DFT results

r²SCAN run on RuAl [Pm-3m], Ti-O pair (Ti on Al's site and interstitial O), CsCl type structure, 108-site supercell (remark: not checked against measurements; only an order of magnitude, with no vibrational entropy) finished: base-10 logarithm of the mass-action constant for pair formation at 100 °C (dilute solution, concentrations per host atom) = 3.9, base-10 logarithm of the mass-action constant for pair formation at 400 °C (dilute solution, concentrations per host atom) = 2.5
r²SCAN run on Mo [Im-3m], Ti-S pair (Ti on Mo's site and S on Mo's site), 108-site supercell (remark: not checked against measurements; only an order of magnitude, with no vibrational entropy) finished: base-10 logarithm of the mass-action constant for pair formation at 100 °C (dilute solution, concentrations per host atom) = 1.2, base-10 logarithm of the mass-action constant for pair formation at 400 °C (dilute solution, concentrations per host atom) = 0.7